[r2SCAN+rVV10] potassium magnesium plutonium selenide (K₂MgPuSe₄) (space group P2/m): sizes of spin moments (with spin-orbit coupling, Pu) = 3.94 μB